Crystal	Symmetry	System	Functional	Remark	E_vac − E_VBM [eV]
Nd4Ni3O8	I4/mmm	(101) surface, ending in NiO over NiO and O, from the bulk band edges	r2SCAN+U	4f levels left out	4.60
monoclinic Ca2Sb2S5	P21/c, No. 14	(10-1) slab, top layer Sb2S, then S, from the bulk band edges	HSE06 hybrid DFT	-	5.69
tetragonal Ba3Hf2O7	I4/mmm, No. 139	(112) slab, top layer Ba (out of BaO), then O (out of BaO) and 2 O, from the bulk band edges	HSE06 hybrid DFT	-	4.90
monoclinic Zn3Mn3O8	C2/m, No. 12	(11-1) slab, top layer Mn2O4, then Zn, from the bulk band edges	r2SCAN meta-GGA	-	5.54